Simulation summary

## ZrNb₂Si₂C₅ (space group P3m1, #156), phosphorus-on-silicon substitution (site 2 of 2), on 1 of 8 sublattice sites
SevenNet-l3i5 (machine-learned potential) results
substitution energy: 0.79 eV

## Ge₅Si₂C (space group Pm, #6), arsenic-on-germanium substitution (site 3 of 5), on 1 of 20 sublattice sites
HSE06 hybrid DFT results
remark: doubtful: it includes the strain energy of another functional's geometry
substitution energy: 0.55 eV

## ScSbTe (space group I4/mmm), Br substituting for Te, 1 in 10
PET-MAD-S 1.6 (machine-learned potential) results
substitution energy: -0.73 eV

## M'-yttrium tantalate (space group P2/c, #13), molybdenum-on-tantalum substitution, on 1 of 4 sublattice sites
r²SCAN+D3(BJ)-ATM results
remark: doubtful: it includes the strain energy of another functional's geometry
substitution energy: 3.92 eV

## Sc₃AuIn₂ (space group P4/mmm, #123), zinc-on-indium substitution, on 1 of 8 sublattice sites
GGA-PBEsol results
substitution energy: 0.29 eV

## Zr₄BN₂ (space group P2₁/m, #11), phosphorus-on-nitrogen substitution, on 1 of 8 sublattice sites
r²SCAN+D3(BJ)-ATM results
substitution energy: 2.16 eV

## LaPd₆Bi (space group P4/mmm, #123), tin-on-bismuth substitution, on 1 of 4 sublattice sites
GGA-PBEsol results
substitution energy: -1.05 eV

## metallic rhodium, substitutional zirconium, on 1 of 27 sublattice sites
vdW-DF-C09 results
remark: doubtful: it includes the strain energy of another functional's geometry
substitution energy: -2.27 eV

## ordered PbS₀.₅Te₀.₅ (space group Pmc2₁, #26), indium-on-lead substitution (6-fold site), on 1 of 16 sublattice sites
GGA-PBEsol results
substitution energy: 0.51 eV

## magnesium aluminum oxide (space group Cmcm, #63), bismuth-on-magnesium substitution, on 1 of 10 sublattice sites
WC results
remark: doubtful: it includes the strain energy of another functional's geometry
substitution energy: 9.21 eV

## Hf₃Ta₄NbC₈ (space group P2/m, #10), scandium-on-tantalum substitution (site 1 of 3), on 1 of 8 sublattice sites
r2SCAN meta-GGA results
substitution energy: -0.53 eV

## Sn₃PtS₄Se₄ (space group Pm, #6), antimony-on-tin substitution (next to 3 S and 3 Se), on 1 of 6 sublattice sites
rVV10 results
substitution energy: 0.94 eV

## Zn₂SnSe₄ (space group I4̄, #82), indium-on-tin substitution, on 1 of 5 sublattice sites
vdW-DF results
remark: doubtful: it includes the strain energy of another functional's geometry
substitution energy: 0.28 eV

## KAsS3 (space group P1), Se substituting for S (2-fold site), 1 in 18
MACE-MPA-0+D3(BJ) (machine-learned potential) results
remark: doubtful: it relaxed to a cell whose proportions differ from the given one's by over 8%
substitution energy: 0.20 eV

## GaAl2P2Sb (space group Imm2), Se substituting for Sb, 1 in 5
PET-OMAD-S (machine-learned potential) results
substitution energy: -1.18 eV

## zinc metagermanate ilmenite, gold-on-zinc substitution, on 1 of 8 sublattice sites
SOGGA results
remark: doubtful: it includes the strain energy of another functional's geometry
substitution energy: 5.11 eV

## Ta₂MoSi₂C₅ (space group P3m1, #156), aluminum-on-silicon substitution (site 1 of 2), on 1 of 8 sublattice sites
r²SCAN+SOC results
remark: doubtful: it includes the strain energy of another functional's geometry
substitution energy: -0.55 eV

## Ag₂CdSiS₄ (space group Pmn2₁, #31), selenium-on-sulfur substitution (site 1 of 3), on 1 of 16 sublattice sites
PBEsol+D3(BJ) results
remark: doubtful: it includes the strain energy of another functional's geometry
substitution energy: 0.57 eV

## MAX-phase niobium gallium carbide, oxygen-on-carbon substitution, on 1 of 8 sublattice sites
SevenNet-0 (machine-learned potential) results
substitution energy: -1.07 eV

## AgCu₅P (space group P4/mmm, #123), oxygen-on-phosphorus substitution, on 1 of 4 sublattice sites
r2SCAN meta-GGA results
substitution energy: 0.31 eV

## In₃Te₄ (space group R3̄m, #166), germanium-on-indium substitution (site 1 of 2), on 1 of 12 sublattice sites
rVV10 results
substitution energy: 0.53 eV

## Pt3In2 (space group P63/mmc), Pd substituting for Pt, 1 in 24
GGA-PBEsol results
substitution energy: -0.10 eV

## V2Sn2S5Se3 (space group Pm), As substituting for Se (site 2 of 3), 1 in 6
rVV10 results
substitution energy: 0.72 eV

## Ta2O5 (space group Cmmm), Sc substituting for Ta, 1 in 12
r2SCAN meta-GGA results
substitution energy: 3.53 eV

## Y4Au3Zn (space group P4/mmm), Mg substituting for Zn, 1 in 4
r²SCAN+rVV10 results
remark: doubtful: it includes the strain energy of another functional's geometry
substitution energy: 0.72 eV

## hexagonal WC (space group P-6m2), Ti substituting for W, 1 in 18
vdW-DF2 results
remark: doubtful: it includes the strain energy of another functional's geometry
substitution energy: -0.18 eV

## BaCaAg₂Zn₂ (space group C2/m, #12), magnesium-on-calcium substitution, on 1 of 4 sublattice sites
vdW-DF-C09 results
remark: doubtful: it includes the strain energy of another functional's geometry
substitution energy: 0.42 eV

## beta-bismuth tantalate, hafnium-on-bismuth substitution (site 2 of 2), on 1 of 4 sublattice sites
GGA-PBEsol results
remark: doubtful: the cell isn't fully relaxed
substitution energy: -4.05 eV

## dihafnium silicide (space group I4/mcm, #140), zinc-on-silicon substitution, on 1 of 8 sublattice sites
HSE06 hybrid DFT results
substitution energy: 2.26 eV

## ordered W₁.₅Mo₁.₅Al (space group Pmm2, #25), silicon-on-aluminum substitution (site 1 of 2), on 1 of 8 sublattice sites
r2SCAN meta-GGA results
substitution energy: -0.16 eV

## MgLa2GeO6 (space group R-3), Sr substituting for La, 1 in 6
r²SCAN+D3(BJ) results
substitution energy: 3.89 eV

## VZn₃Ga₃ (space group R3̄m, #166), nickel-on-zinc substitution, on 1 of 12 sublattice sites
HSE06 hybrid DFT results
substitution energy: -0.46 eV